Computed values

r2SCAN+rVV10 with HSE06 band edges gives PtS(110)/CdTe(110) a valence offset (film less substrate) of -0.17 eV and a conduction offset (film less substrate) of 0.11 eV.

r2SCAN+rVV10 with HSE06 band edges predicts that the WSi<sub>2</sub>N<sub>4</sub>/Mo<sub>x</sub>W<sub>1−x</sub>Se<sub>2</sub> (x = 0.25) vdW heterojunction has an electron barrier from the lower sheet into the upper of 0.614 eV.

r2SCAN+rVV10 gives a monoclinic MoO<sub>2</sub>(10-1)/AgAlTe<sub>2</sub>(101) stack (remark: this method failed a lab check: work of separation) a work of separation of 1.08 J/m².

r2SCAN predicts that the Ti<sub>2</sub>Ga/β-Ga<sub>2</sub>O<sub>3</sub>(-201) contact has an interface energy of -1.33 J/m².

r2SCAN+rVV10 predicts that Zr(0001) in contact with ScN(001) (rock salt type) (remark: this method failed its lab check) has a work of separation of 2.31 J/m², a work of adhesion (at most twice the metal's surface energy) of 2.31 J/m² and a contact angle of 79 degrees.

r2SCAN with hybrid band edges predicts that amorphous Y0.8Sr0.2O1.2N0.13 on SiGe3 (remark: a learned potential made the glass; this method failed its lab check) has an electron barrier of 1.843 eV and a hole barrier of 1.515 eV.

r2SCAN+rVV10 gives a ScPtSb(110)/Cu<sub>3</sub>NbSe<sub>4</sub>(110) stack a work of separation of 1.16 J/m², a shortest distance across of 2.55 Å and an interface dipole of -1.29 eV.

r2SCAN gives V5Si3 on Si(110), with segregated Pd an interface energy of 1.09 J/m².

r2SCAN+rVV10 with HSE06 band edges predicts that Au(001) in contact with Sr<sub>2</sub>TiO<sub>4</sub>(001) (K2NiF4 type) has an electron barrier of 1.66 eV.

r2SCAN+rVV10 with HSE06 band edges predicts that Cd(0001) on TiO2-ended BaTiO3(001) (cubic perovskite structure) has an electron barrier of 0.00 eV.

r2SCAN with HSE06 band edges gives Cu2Sb on AlN(0001) (remark: this method failed its lab check) an electron barrier of 2.01 eV and a hole barrier of 3.60 eV.

r2SCAN+rVV10 gives a Nb<sub>2</sub>C(100)/BAsO<sub>4</sub>(100) stack (remark: this method failed a lab check: work of separation) a work of separation of 3.45 J/m².